{"formula": "monoclinic (P21/c) HfO2 with Ca on 3.12% of the cation sites and W on 3.12% of the cation sites", "case": "stress-free, one quasi-random Hf30CaWO64 cell", "xc": "r2SCAN+rVV10", "monoclinic angle [degrees]": 99.2, "volume per cation site [Å³]": 34.27}
{"formula": "monoclinic P21/c ZrO2 with 3.12% Sr substitution on the cation sublattice and, on the O sublattice, 1.56% charge-compensating plus 1.56% uncompensated vacancies", "case": "stress-free, Zr31SrO62 SQS supercell, one configuration", "xc": "r2SCAN+rVV10", "monoclinic angle [degrees]": 98.8, "volume per cation site [Å³]": 35.13}